At the r2SCAN level, lithium metagermanate in Cmc2_1 shows an elastic modulus c11 of 135 GPa, an elastic modulus c12 of 46.8 GPa, an elastic modulus c13 of 48.7 GPa, an elastic modulus c22 of 124 GPa, an elastic modulus c23 of 45.8 GPa and an elastic modulus c33 of 140 GPa.